Relaxed structures from a DFT study of Mn on Ge's site in Ge4Se3S (P-1)

They can include metastable forms and reference structures, such as a clean host or a free molecule. Learned potentials proposed many of the starting structures, and made any amorphous part.

A periodic cell (Ge31MnS8Se24, charge +3), relaxed in r2SCAN+rVV10 with forces of up to 0.20 eV/Å left:
64
Lattice="-11.7588 0.0165 -0.0215 3.5389 -2.9523 -10.8487 -3.7098 -11.5476 0.0072" pbc="T T T"
Ge -7.131 -7.592 -9.746
Ge -6.135 -13.243 -9.628
Ge -1.079 -7.733 -9.595
Ge -3.485 -10.547 -9.535
Ge -9.192 -10.737 -9.389
Ge 1.45 -5.018 -9.421
Ge -4.584 -4.631 -9.404
Se -1.96 -14.044 -9.288
Se 0.143 -11.497 -9.344
Se -9.512 -8.157 -9.293
Se -1.088 -5.2 -9.259
Se -3.572 -8.033 -9.229
Se -7.14 -4.744 -9.185
Se -6.019 -10.77 -9.128
Mn -11.324 -13.832 -8.938
Se -8.676 -13.719 -8.893
S -2.89 -11.08 -7.195
Se -6.59 -7.792 -7.164
Se -1.683 -2.237 -7.218
Se -0.639 -8.234 -7.089
S -4.039 -5.089 -7.088
Ge -12.291 -10.755 -7.019
S -9.975 -5.328 -7.048
Ge 0.819 -1.911 -6.984
S -8.899 -10.79 -6.933
Ge -9.902 -7.771 -6.765
Ge -1.652 -4.764 -6.801
Se -7.75 -2.169 -6.759
Ge -4.048 -7.486 -6.749
Ge -7.678 -4.952 -6.69
Ge -6.533 -10.322 -6.607
Ge -8.934 -13.064 -6.158
Ge -4.355 -9.709 -4.242
Ge -2.005 -6.939 -4.174
Ge -11.307 -3.923 -4.159
Ge -3.073 -1.248 -4.195
Ge -10.3 -9.568 -4.104
Ge -7.919 -6.806 -4.105
Ge -5.422 -3.912 -4.121
Ge -12.795 -12.616 -4.012
Se -4.309 -12.294 -4.013
S -1.97 -9.373 -3.855
Se -5.39 -6.44 -3.862
Se -10.248 -12.136 -3.814
S -7.912 -9.219 -3.798
Se -11.246 -6.465 -3.826
S -3.027 -3.591 -3.824
S -8.945 -3.495 -3.752
Se -3.538 -0.651 -1.777
Se -4.87 -9.378 -1.737
Se -2.46 -6.468 -1.676
Se -11.854 -3.543 -1.664
Se -10.813 -9.279 -1.604
Se -8.35 -6.394 -1.637
Se -5.937 -3.551 -1.645
Se -9.5 -0.611 -1.572
Ge -7.359 -9.669 -1.46
Ge -13.361 -9.595 -1.491
Ge -0.272 -1.022 -1.459
Ge -4.94 -6.862 -1.359
Ge -2.599 -3.931 -1.417
Ge -8.473 -3.842 -1.396
Ge -10.853 -6.748 -1.332
Ge -6.011 -1.05 -1.333

A periodic cell (Ge31MnS8Se24, charge +3, atomic moments summing to 2.4 μB), relaxed in r2SCAN+rVV10 with forces of up to 0.14 eV/Å left:
64
Lattice="-11.7588 0.0165 -0.0215 3.5389 -2.9523 -10.8487 -3.7098 -11.5476 0.0072" pbc="T T T"
Ge -5.959 -13.37 -9.622
Ge -7.002 -7.579 -9.555
Ge -3.414 -10.606 -9.473
Ge -1.061 -7.716 -9.518
Mn -11.533 -13.664 -9.4
Ge -9.227 -10.577 -9.425
Ge 1.359 -4.906 -9.428
Ge -4.574 -4.755 -9.417
Se -2.339 -13.935 -9.333
Se 0.058 -11.103 -9.321
Se -8.521 -13.768 -9.178
Se -5.947 -10.872 -9.194
Se -3.552 -8.08 -9.219
Se -9.457 -8.039 -9.229
Se -1.157 -5.199 -9.218
Se -7.103 -4.984 -9.177
S -2.894 -11.035 -7.127
Se -6.533 -7.942 -7.054
S -4.084 -5.145 -7.063
Se -1.728 -2.244 -7.135
S -8.858 -10.895 -7.019
Se -0.628 -8.098 -7.037
S -9.986 -5.178 -7.043
Ge -12.266 -10.645 -6.886
Se -7.618 -2.229 -6.944
Ge 0.826 -1.896 -6.901
Ge -6.478 -10.49 -6.701
Ge -9.887 -7.595 -6.728
Ge -4.013 -7.561 -6.742
Ge -1.698 -4.765 -6.745
Ge -8.807 -13.295 -6.642
Ge -7.621 -4.774 -6.647
Ge -4.364 -9.7 -4.18
Ge -2.043 -6.901 -4.159
Ge -3.141 -1.148 -4.156
Ge -12.726 -12.639 -4.134
Ge -10.251 -9.684 -4.116
Ge -7.932 -6.899 -4.098
Ge -5.449 -3.949 -4.133
Ge 0.424 -3.909 -4.141
Se -4.328 -12.257 -3.876
Se -10.22 -12.218 -3.783
S -1.978 -9.324 -3.827
Se -5.413 -6.483 -3.805
Se -11.289 -6.442 -3.845
S -3.068 -3.555 -3.806
S -8.955 -3.508 -3.797
S -7.878 -9.299 -3.749
Se -4.874 -9.365 -1.673
Se -3.547 -0.685 -1.657
Se -10.821 -9.289 -1.618
Se -8.377 -6.409 -1.617
Se -2.462 -6.445 -1.641
Se -5.981 -3.572 -1.644
Se -11.877 -3.514 -1.637
Se -9.466 -0.627 -1.641
Ge -13.333 -9.637 -1.498
Ge -7.378 -9.707 -1.376
Ge -8.505 -3.88 -1.426
Ge -2.632 -3.913 -1.427
Ge -0.203 -1.016 -1.408
Ge -10.889 -6.761 -1.348
Ge -4.943 -6.849 -1.301
Ge -6.04 -1.064 -1.3

A periodic cell (Ge31MnS8Se24, charge +1, atomic moments summing to 3.8 μB), relaxed in r2SCAN+rVV10 with forces of up to 0.11 eV/Å left:
64
Lattice="-11.7588 0.0165 -0.0215 3.5389 -2.9523 -10.8487 -3.7098 -11.5476 0.0072" pbc="T T T"
Ge -7.013 -7.545 -9.616
Ge -5.908 -13.401 -9.54
Ge -9.275 -10.59 -9.464
Ge -1.08 -7.707 -9.527
Mn -11.599 -13.649 -9.437
Ge -3.398 -10.602 -9.447
Ge 1.326 -4.862 -9.435
Ge -4.558 -4.739 -9.429
Se -2.4 -13.905 -9.274
Se 0.032 -11.071 -9.308
Se -9.452 -8.039 -9.267
Se -8.457 -13.773 -9.183
Se -5.921 -10.894 -9.204
Se -3.559 -8.077 -9.202
Se -1.186 -5.189 -9.206
Se -7.089 -4.951 -9.19
S -2.898 -11.004 -7.103
S -8.847 -10.904 -7.065
Se -6.538 -7.939 -7.109
S -9.969 -5.177 -7.059
S -4.099 -5.133 -7.071
Se -1.735 -2.232 -7.058
Se -0.63 -8.092 -7.041
Ge -12.264 -10.624 -6.855
Se -7.584 -2.256 -6.939
Ge -9.893 -7.591 -6.763
Ge 0.818 -1.868 -6.824
Ge -6.483 -10.481 -6.716
Ge -4.034 -7.541 -6.72
Ge -1.709 -4.765 -6.73
Ge -8.798 -13.315 -6.633
Ge -7.598 -4.782 -6.644
Ge -7.921 -6.91 -4.153
Ge -8.995 -1.124 -4.176
Ge -10.248 -9.701 -4.149
Ge -4.37 -9.711 -4.144
Ge -2.034 -6.918 -4.146
Ge -5.46 -3.942 -4.128
Ge 0.429 -3.931 -4.143
Ge -3.127 -1.149 -4.139
Se -4.312 -12.25 -3.833
Se -10.194 -12.228 -3.8
S -7.865 -9.321 -3.784
S -1.982 -9.332 -3.797
Se -11.281 -6.456 -3.849
Se -5.408 -6.479 -3.821
S -3.08 -3.557 -3.787
S -8.955 -3.542 -3.79
Se -4.89 -9.361 -1.651
Se -10.793 -9.308 -1.654
Se -8.367 -6.424 -1.659
Se -2.473 -6.443 -1.657
Se -11.872 -3.529 -1.661
Se -9.445 -0.65 -1.671
Se -5.993 -3.566 -1.636
Se -3.575 -0.673 -1.644
Ge -13.305 -9.654 -1.457
Ge -7.4 -9.694 -1.41
Ge -8.505 -3.893 -1.423
Ge -2.628 -3.906 -1.404
Ge -0.194 -1.023 -1.353
Ge -10.862 -6.781 -1.347
Ge -4.96 -6.843 -1.311
Ge -6.066 -1.044 -1.314

A periodic cell (Ge31MnS8Se24, charge -1, atomic moments summing to 4 μB), relaxed in r2SCAN+rVV10 with forces of up to 0.10 eV/Å left:
64
Lattice="-11.7588 0.0165 -0.0215 3.5389 -2.9523 -10.8487 -3.7098 -11.5476 0.0072" pbc="T T T"
Mn -0.189 -13.24 -10.088
Ge -5.82 -13.486 -9.502
Ge -9.321 -10.502 -9.478
Ge -1.06 -7.701 -9.504
Ge -6.931 -7.634 -9.547
Ge 1.311 -4.786 -9.462
Ge -3.413 -10.613 -9.409
Ge -4.5 -4.815 -9.416
Se -2.575 -13.841 -9.303
Se -0.049 -10.793 -9.299
Se -8.334 -13.836 -9.213
Se -5.928 -10.948 -9.2
Se -3.556 -8.083 -9.199
Se -9.419 -7.969 -9.228
Se -1.2 -5.174 -9.204
Se -7.023 -5.126 -9.219
Se -7.635 -2.179 -7.391
S -2.905 -10.978 -7.057
S -8.869 -10.9 -7.095
S -9.973 -5.093 -7.099
Se -6.524 -8.006 -7.029
Se -0.642 -7.997 -6.987
S -4.064 -5.175 -7.04
Se -1.716 -2.249 -6.986
Ge -8.915 -13.321 -6.754
Ge -12.265 -10.569 -6.821
Ge -7.591 -4.62 -6.755
Ge 0.861 -1.86 -6.808
Ge -6.491 -10.553 -6.725
Ge -4.009 -7.591 -6.709
Ge -9.889 -7.504 -6.733
Ge -1.665 -4.787 -6.715
Ge -5.431 -3.931 -4.152
Ge -8.973 -1.184 -4.204
Ge -10.282 -9.718 -4.104
Ge -4.363 -9.733 -4.089
Ge -2.039 -6.994 -4.073
Ge -7.927 -6.927 -4.145
Ge -11.343 -3.957 -4.093
Ge -3.071 -1.152 -4.12
Se -10.166 -12.275 -3.884
S -7.882 -9.348 -3.804
Se -11.282 -6.514 -3.825
Se -5.4 -6.474 -3.83
S -8.932 -3.601 -3.841
S -3.041 -3.568 -3.776
Se -4.267 -12.243 -3.714
S -2.028 -9.393 -3.607
Se -5.973 -3.571 -1.659
Se -9.333 -0.772 -1.677
Se -10.789 -9.38 -1.608
Se -4.982 -9.288 -1.6
Se -8.363 -6.459 -1.647
Se -2.483 -6.445 -1.613
Se -11.811 -3.575 -1.604
Se -3.556 -0.659 -1.637
Ge -8.493 -3.921 -1.452
Ge -7.524 -9.671 -1.414
Ge -2.569 -3.902 -1.388
Ge -6.055 -1.042 -1.366
Ge -10.865 -6.849 -1.31
Ge -4.999 -6.757 -1.308
Ge -13.375 -9.861 -1.229
Ge -0.037 -0.951 -1.199

A periodic cell (Ge31MnS8Se24, charge +5), relaxed in r2SCAN+rVV10 with forces of up to 0.11 eV/Å left:
64
Lattice="-11.7588 0.0165 -0.0215 3.5389 -2.9523 -10.8487 -3.7098 -11.5476 0.0072" pbc="T T T"
Ge -6.188 -13.209 -9.652
Ge -3.558 -10.46 -9.673
Ge -7.075 -7.864 -9.712
Ge -1.076 -7.744 -9.614
Se -11.515 -11.567 -9.433
Ge 1.488 -5.108 -9.386
Ge -4.635 -4.571 -9.385
Ge -9.118 -10.788 -9.27
Se -9.491 -8.225 -9.26
Se -3.572 -7.979 -9.265
Se -1.045 -5.22 -9.282
Se 1.843 -2.583 -9.346
Se -7.185 -4.709 -9.204
Se -6.064 -10.707 -9.094
Mn -11.291 -13.859 -8.895
Se -8.655 -13.668 -8.81
S -2.864 -11.128 -7.329
Se -1.667 -2.225 -7.249
Ge -0.548 -10.817 -7.131
Se -0.63 -8.275 -7.111
Se -6.58 -7.765 -7.123
S -4.037 -5.081 -7.1
Ge 0.838 -1.941 -7.083
S -9.985 -5.347 -7.038
S -8.928 -10.755 -6.836
Ge -4.032 -7.479 -6.761
Ge -1.648 -4.75 -6.825
Ge -9.894 -7.796 -6.728
Ge -7.671 -4.966 -6.713
Se -7.805 -2.064 -6.746
Ge -6.553 -10.29 -6.541
Ge -9.02 -13.009 -5.972
Ge -4.348 -9.706 -4.277
Ge -2.029 -6.902 -4.199
Ge -3.054 -1.262 -4.204
Se -4.281 -12.299 -4.118
Ge -10.296 -9.535 -4.051
Ge -7.926 -6.826 -4.08
Ge -5.384 -3.94 -4.145
Ge 0.431 -3.89 -4.104
Ge -12.833 -12.579 -3.956
S -1.964 -9.346 -3.923
Se -5.384 -6.468 -3.865
Se -11.285 -6.424 -3.83
S -2.988 -3.602 -3.833
Se -10.282 -12.098 -3.737
S -7.904 -9.232 -3.743
S -8.965 -3.44 -3.732
Se -4.846 -9.396 -1.756
Se -3.489 -0.686 -1.758
Se -2.44 -6.489 -1.656
Se -5.936 -3.569 -1.677
Ge -13.414 -9.534 -1.567
Se -10.871 -9.237 -1.564
Se -8.369 -6.37 -1.613
Se -11.869 -3.482 -1.617
Ge -0.319 -0.953 -1.576
Se -9.563 -0.543 -1.518
Ge -7.332 -9.713 -1.42
Ge -4.913 -6.882 -1.365
Ge -2.588 -3.949 -1.424
Ge -8.478 -3.816 -1.379
Ge -10.873 -6.705 -1.347
Ge -5.946 -1.105 -1.25

A periodic cell (Ge31MnS8Se24, charge +5, atomic moments summing to 3.8 μB), relaxed in r2SCAN+rVV10 with forces of up to 0.12 eV/Å left:
64
Lattice="-11.7588 0.0165 -0.0215 3.5389 -2.9523 -10.8487 -3.7098 -11.5476 0.0072" pbc="T T T"
Ge -5.948 -13.404 -9.6
Ge -3.422 -10.611 -9.485
Ge -1.07 -7.738 -9.517
Ge -6.999 -7.59 -9.531
Mn -11.577 -13.669 -9.365
Ge -9.214 -10.579 -9.435
Ge 1.346 -4.93 -9.431
Ge -4.565 -4.759 -9.413
Se -2.382 -13.965 -9.337
Se 0.085 -11.101 -9.333
Se -8.485 -13.777 -9.179
Se -5.929 -10.908 -9.166
Se -3.553 -8.086 -9.217
Se -9.455 -8.045 -9.234
Se -1.167 -5.234 -9.214
Se -7.089 -5.008 -9.174
S -2.886 -11.079 -7.153
S -4.088 -5.184 -7.061
Se -1.721 -2.268 -7.121
S -8.857 -10.907 -7.025
Se -0.623 -8.118 -7.046
Se -6.532 -7.957 -7.031
S -9.989 -5.188 -7.048
Ge -12.265 -10.675 -6.919
Se -7.61 -2.236 -6.915
Ge 0.83 -1.938 -6.913
Ge -8.798 -13.303 -6.658
Ge -6.486 -10.497 -6.679
Ge -9.886 -7.605 -6.738
Ge -4.015 -7.59 -6.733
Ge -7.629 -4.781 -6.651
Ge -1.705 -4.789 -6.744
Ge -4.356 -9.692 -4.206
Ge -2.031 -6.886 -4.185
Ge -3.14 -1.144 -4.184
Ge -12.738 -12.598 -4.109
Ge -10.247 -9.646 -4.102
Ge -7.92 -6.875 -4.083
Ge -5.444 -3.95 -4.146
Ge 0.422 -3.875 -4.146
Se -4.329 -12.254 -3.916
S -1.965 -9.315 -3.873
Se -11.281 -6.418 -3.867
Se -10.233 -12.173 -3.761
Se -5.414 -6.474 -3.755
S -8.966 -3.47 -3.775
S -3.072 -3.547 -3.797
S -7.877 -9.267 -3.721
Se -4.845 -9.374 -1.683
Se -6.001 -3.541 -1.661
Se -3.553 -0.681 -1.679
Se -10.826 -9.26 -1.616
Se -2.444 -6.45 -1.647
Se -8.393 -6.383 -1.61
Se -11.887 -3.495 -1.635
Se -9.496 -0.585 -1.606
Ge -13.339 -9.589 -1.545
Ge -0.236 -0.996 -1.451
Ge -7.357 -9.71 -1.356
Ge -10.897 -6.737 -1.376
Ge -8.515 -3.854 -1.419
Ge -2.627 -3.916 -1.419
Ge -6.043 -1.045 -1.292
Ge -4.908 -6.869 -1.246

A periodic cell (Ge31MnS8Se24, atomic moments summing to 4.6 μB), relaxed in r2SCAN+rVV10 with forces of up to 0.12 eV/Å left:
64
Lattice="-11.7588 0.0165 -0.0215 3.5389 -2.9523 -10.8487 -3.7098 -11.5476 0.0072" pbc="T T T"
Ge -5.922 -13.389 -9.562
Ge -7.033 -7.538 -9.62
Ge -3.41 -10.588 -9.458
Ge -1.079 -7.712 -9.536
Ge -9.278 -10.573 -9.449
Ge 1.326 -4.862 -9.415
Ge -4.587 -4.732 -9.431
Se -2.429 -13.902 -9.304
Mn -11.618 -13.644 -9.345
Se 0.023 -11.066 -9.318
Se -9.471 -8.023 -9.251
Se -8.485 -13.756 -9.189
Se -5.943 -10.875 -9.227
Se -3.571 -8.061 -9.22
Se -1.193 -5.191 -9.222
Se -7.121 -4.942 -9.172
S -2.899 -11.004 -7.118
Se -6.558 -7.926 -7.1
S -4.101 -5.117 -7.073
Se -1.739 -2.22 -7.075
S -8.853 -10.881 -7.05
Se -0.648 -8.074 -7.043
S -9.992 -5.165 -7.043
Ge -12.262 -10.615 -6.864
Se -7.597 -2.229 -6.833
Ge 0.817 -1.87 -6.843
Ge -6.477 -10.469 -6.737
Ge -9.907 -7.587 -6.739
Ge -4.048 -7.534 -6.74
Ge -1.71 -4.753 -6.749
Ge -8.795 -13.295 -6.64
Ge -7.614 -4.77 -6.622
Ge -4.358 -9.719 -4.155
Ge -2.027 -6.931 -4.152
Ge -8.978 -1.148 -4.18
Ge -10.237 -9.713 -4.139
Ge -7.906 -6.917 -4.133
Ge 0.43 -3.953 -4.132
Ge -5.456 -3.945 -4.12
Ge -3.123 -1.149 -4.142
Se -4.302 -12.268 -3.858
Se -10.178 -12.244 -3.804
S -7.852 -9.337 -3.797
S -1.968 -9.348 -3.805
Se -11.271 -6.478 -3.847
Se -5.389 -6.483 -3.835
S -8.952 -3.568 -3.789
S -3.069 -3.561 -3.803
Se -4.866 -9.367 -1.66
Se -2.464 -6.44 -1.661
Se -9.443 -0.662 -1.67
Se -10.769 -9.325 -1.639
Se -8.349 -6.438 -1.638
Se -5.974 -3.577 -1.631
Se -11.866 -3.54 -1.648
Se -3.556 -0.678 -1.647
Ge -13.29 -9.669 -1.465
Ge -7.381 -9.694 -1.423
Ge -8.495 -3.902 -1.417
Ge -2.626 -3.907 -1.422
Ge -0.193 -1.031 -1.378
Ge -10.848 -6.799 -1.337
Ge -4.948 -6.845 -1.321
Ge -6.053 -1.049 -1.309

A periodic cell (Ge31MnS8Se24, charge +2, atomic moments summing to 3.1 μB), relaxed in r2SCAN+rVV10 with forces of up to 0.20 eV/Å left:
64
Lattice="-11.7588 0.0165 -0.0215 3.5389 -2.9523 -10.8487 -3.7098 -11.5476 0.0072" pbc="T T T"
Ge -5.962 -13.402 -9.558
Ge -7.021 -7.551 -9.574
Ge -3.416 -10.603 -9.455
Ge -1.076 -7.7 -9.53
Ge -9.253 -10.567 -9.447
Ge 1.33 -4.853 -9.444
Ge -4.582 -4.739 -9.419
Se -2.353 -13.9 -9.314
Mn -11.516 -13.677 -9.349
Se 0.061 -11.105 -9.308
Se -8.534 -13.762 -9.181
Se -5.947 -10.896 -9.201
Se -3.564 -8.066 -9.227
Se -9.468 -8.029 -9.244
Se -1.188 -5.182 -9.224
Se -7.108 -4.955 -9.175
S -2.906 -11.01 -7.122
Se -0.62 -8.073 -7.057
Se -6.542 -7.948 -7.078
S -9.989 -5.162 -7.062
S -4.101 -5.151 -7.069
Se -1.74 -2.227 -7.082
S -8.867 -10.901 -7.047
Ge -12.267 -10.624 -6.878
Se -7.621 -2.235 -6.873
Ge 0.828 -1.883 -6.872
Ge -6.495 -10.497 -6.714
Ge -9.886 -7.574 -6.747
Ge -4.03 -7.567 -6.737
Ge -1.711 -4.76 -6.747
Ge -8.825 -13.315 -6.638
Ge -7.62 -4.767 -6.633
Ge -12.711 -12.658 -4.152
Ge -4.351 -9.713 -4.181
Ge -2.022 -6.909 -4.169
Ge -3.128 -1.154 -4.162
Ge -10.247 -9.685 -4.115
Ge -7.924 -6.903 -4.107
Ge -5.444 -3.959 -4.138
Ge 0.436 -3.936 -4.149
Se -4.309 -12.269 -3.893
Se -10.201 -12.222 -3.811
S -7.87 -9.31 -3.765
S -1.966 -9.327 -3.827
Se -11.276 -6.459 -3.825
Se -5.405 -6.493 -3.819
S -3.067 -3.561 -3.799
S -8.953 -3.528 -3.784
Se -4.862 -9.368 -1.68
Se -5.984 -3.561 -1.65
Se -3.546 -0.688 -1.65
Se -10.796 -9.31 -1.619
Se -2.462 -6.458 -1.648
Se -8.354 -6.422 -1.613
Se -11.883 -3.516 -1.65
Se -9.464 -0.64 -1.637
Ge -13.309 -9.644 -1.492
Ge -7.367 -9.707 -1.391
Ge -8.497 -3.89 -1.416
Ge -2.63 -3.924 -1.423
Ge -0.208 -1.014 -1.422
Ge -4.942 -6.854 -1.308
Ge -10.858 -6.782 -1.317
Ge -6.052 -1.045 -1.32

A periodic cell (Ge31MnS8Se24, charge +3), relaxed in r2SCAN+rVV10 with forces of up to 0.18 eV/Å left:
64
Lattice="-11.7588 0.0165 -0.0215 3.5389 -2.9523 -10.8487 -3.7098 -11.5476 0.0072" pbc="T T T"
Ge -6.958 -7.539 -9.688
Ge -9.168 -10.576 -9.556
Ge -5.976 -13.354 -9.495
Se -0.042 -10.919 -9.548
Ge -3.484 -10.58 -9.461
Ge -1.079 -7.787 -9.417
Ge 1.407 -5 -9.422
Ge -4.54 -4.696 -9.396
Se -2.496 -13.985 -9.255
Ge -11.817 -13.46 -9.311
Se -9.438 -8.079 -9.349
Se -7.074 -5.007 -9.184
Se -8.456 -13.718 -9.078
Se -5.986 -10.815 -9.111
Se -3.549 -8.069 -9.139
Se -1.097 -5.28 -9.099
Mn -0.584 -10.878 -7.382
S -2.727 -11.107 -7.126
S -8.861 -10.765 -7.1
Se -6.59 -7.795 -7.103
S -9.91 -5.402 -7.069
Se -0.515 -8.584 -6.978
S -4.066 -5.082 -7.018
Se -1.719 -2.243 -7.023
Se -11.557 -12.993 -6.81
Ge -9.797 -7.859 -6.814
Ge 0.774 -1.954 -6.792
Ge -7.585 -5.193 -6.661
Ge -8.903 -13.106 -6.57
Ge -6.528 -10.374 -6.621
Ge -4.054 -7.452 -6.613
Ge -1.709 -4.761 -6.638
Ge -4.309 -9.727 -4.193
Ge -1.98 -6.975 -4.198
Ge -11.276 -3.948 -4.209
Ge -10.288 -9.678 -4.082
Ge -7.936 -6.889 -4.085
Ge -5.476 -3.854 -4.117
Ge -3.137 -1.124 -4.129
Ge -9.034 -1.104 -4.016
Se -4.32 -12.261 -3.886
Se -11.234 -6.505 -3.882
Se -5.416 -6.425 -3.911
S -1.937 -9.36 -3.783
S -7.891 -9.293 -3.795
S -8.918 -3.539 -3.799
S -3.075 -3.513 -3.834
Se -10.216 -12.212 -3.736
Se -2.481 -6.415 -1.755
Se -4.891 -9.342 -1.737
Se -11.85 -3.53 -1.718
Se -3.545 -0.646 -1.652
Se -10.788 -9.331 -1.595
Se -8.359 -6.414 -1.618
Se -5.953 -3.58 -1.606
Ge -2.612 -3.884 -1.468
Se -9.457 -0.63 -1.538
Ge -7.394 -9.652 -1.422
Ge -13.311 -9.644 -1.426
Ge -10.866 -6.808 -1.382
Ge -4.985 -6.798 -1.428
Ge -8.484 -3.87 -1.425
Ge -0.207 -1.023 -1.377
Ge -6.029 -1.047 -1.262

A periodic cell (Ge31MnS8Se24, charge +3, atomic moments summing to 3.8 μB), relaxed in r2SCAN+rVV10 with forces of up to 0.14 eV/Å left:
64
Lattice="-11.7588 0.0165 -0.0215 3.5389 -2.9523 -10.8487 -3.7098 -11.5476 0.0072" pbc="T T T"
Ge -11.772 -13.451 -9.593
Ge -5.916 -13.434 -9.537
Ge -9.294 -10.559 -9.496
Ge -6.963 -7.625 -9.516
Se -0.039 -10.954 -9.377
Ge -1.013 -7.771 -9.402
Ge -4.56 -4.796 -9.435
Ge 1.364 -4.838 -9.426
Se -2.508 -13.853 -9.257
Ge -3.432 -10.651 -9.34
Se -8.409 -13.803 -9.213
Se -5.97 -10.918 -9.164
Se -3.52 -8.109 -9.195
Se -9.448 -8.031 -9.238
Se -1.135 -5.235 -9.201
Se -7.066 -5.095 -9.137
S -8.922 -10.891 -7.086
S -4.072 -5.197 -7.078
S -9.981 -5.147 -7.072
Se -1.758 -2.305 -7.052
Se -7.681 -2.001 -7.06
S -2.98 -11.063 -6.995
Se -6.529 -7.982 -7.018
Mn -12.339 -10.776 -6.947
Se -0.546 -8.199 -6.934
Ge -8.842 -13.281 -6.738
Ge -6.517 -10.511 -6.684
Ge -9.854 -7.589 -6.717
Ge -4.005 -7.603 -6.73
Ge -1.703 -4.828 -6.735
Ge 0.741 -1.898 -6.74
Ge -7.657 -4.65 -6.648
Ge -1.976 -6.953 -4.255
Ge -4.314 -9.734 -4.226
Ge 0.44 -3.929 -4.17
Ge -3.131 -1.129 -4.152
Ge -12.713 -12.632 -4.087
Ge -10.24 -9.658 -4.093
Ge -7.918 -6.856 -4.124
Ge -5.455 -3.897 -4.125
Se -4.318 -12.269 -3.853
Se -11.239 -6.465 -3.854
Se -5.407 -6.436 -3.859
Se -10.199 -12.209 -3.765
S -1.94 -9.355 -3.822
S -7.878 -9.269 -3.786
S -8.942 -3.488 -3.801
S -3.076 -3.527 -3.807
Se -4.873 -9.324 -1.728
Se -2.454 -6.433 -1.73
Se -11.853 -3.542 -1.685
Se -3.543 -0.644 -1.656
Se -10.794 -9.302 -1.617
Se -8.365 -6.406 -1.625
Se -5.964 -3.559 -1.628
Se -9.462 -0.629 -1.625
Ge -13.319 -9.636 -1.47
Ge -7.374 -9.654 -1.407
Ge -10.864 -6.781 -1.355
Ge -4.937 -6.799 -1.354
Ge -8.48 -3.877 -1.409
Ge -2.601 -3.917 -1.431
Ge -0.202 -1.036 -1.358
Ge -6.021 -1.043 -1.274

A periodic cell (Ge31MnS8Se24, charge +1, atomic moments summing to 3.8 μB), relaxed in r2SCAN+rVV10 with forces of up to 0.13 eV/Å left:
64
Lattice="-11.7588 0.0165 -0.0215 3.5389 -2.9523 -10.8487 -3.7098 -11.5476 0.0072" pbc="T T T"
Ge -5.892 -13.449 -9.56
Ge -6.974 -7.691 -9.559
Ge -1.053 -7.674 -9.48
Ge -4.523 -4.821 -9.472
Ge -11.794 -13.289 -9.427
Ge -3.475 -10.6 -9.388
Ge 1.37 -4.792 -9.425
Se -8.39 -13.827 -9.293
Se -6.031 -10.919 -9.304
Ge -9.471 -10.583 -9.339
Se -3.564 -8.057 -9.255
Se -7.046 -5.145 -9.255
Se -1.158 -5.117 -9.268
Se -2.5 -13.802 -9.192
Se -9.475 -8.044 -9.222
Se -0.155 -10.879 -8.715
Se -6.537 -8.029 -7.051
S -4.086 -5.162 -7.097
S -9.915 -5.113 -7.079
Se -1.801 -2.247 -7.051
S -8.84 -10.955 -7.038
S -3.25 -10.959 -6.996
Se -0.642 -7.815 -6.959
Se -7.601 -2.259 -7
Ge -6.447 -10.587 -6.793
Ge -4.033 -7.576 -6.771
Ge -7.525 -4.79 -6.761
Ge -1.702 -4.787 -6.761
Ge -5.072 -1.833 -6.788
Ge -3.023 -13.341 -6.694
Ge -9.891 -7.508 -6.726
Mn -1.064 -10.229 -6.305
Ge -4.396 -9.784 -4.218
Ge -10.213 -9.743 -4.152
Ge -7.913 -6.918 -4.171
Ge -1.99 -6.907 -4.235
Ge -5.438 -3.971 -4.159
Ge -3.11 -1.189 -4.161
Ge -8.939 -1.127 -4.169
Ge 0.426 -3.926 -4.149
S -1.946 -9.397 -3.98
Se -11.254 -6.459 -3.869
Se -5.389 -6.517 -3.873
S -8.936 -3.511 -3.859
Se -10.14 -12.282 -3.834
Se -4.299 -12.306 -3.842
S -7.858 -9.343 -3.838
S -3.048 -3.602 -3.813
Se -4.842 -9.371 -1.688
Se -10.745 -9.338 -1.688
Se -2.468 -6.511 -1.683
Se -8.369 -6.43 -1.675
Se -11.846 -3.576 -1.66
Se -5.954 -3.587 -1.666
Se -9.43 -0.687 -1.698
Se -3.531 -0.689 -1.66
Ge -13.248 -9.704 -1.534
Ge -7.365 -9.703 -1.457
Ge -8.478 -3.893 -1.468
Ge -4.962 -6.852 -1.379
Ge -10.866 -6.8 -1.359
Ge -2.602 -3.974 -1.442
Ge -6.027 -1.063 -1.326
Ge -0.183 -1.058 -1.337
